Simulation summary

r2SCAN+rVV10//rev-vdW-DF2 predicts that the reaction Rh(hfac)(CO)2(g) + 1/2 BH3(g) → Rh(s) + 1/2 BH2OC(CF3)(CHC(CF3)(O))(g) + 1/2 Hhfac(g) + 2 CO(g) (Hhfac: hexafluoroacetylacetone (enol), hfac: hexafluoroacetylacetonate) (remark: this method missed its lab check, putting depositions too far uphill) has a reaction energy without zero-point or thermal corrections of 0.50 eV, a Gibbs free energy of reaction at 200 °C and 1 bar partial pressure of each gas of -0.59 eV, a Gibbs free energy of reaction at 300 °C and 1 bar partial pressure of each gas of -0.80 eV and a Gibbs free energy of reaction at 400 °C and 1 bar partial pressure of each gas of -1.01 eV.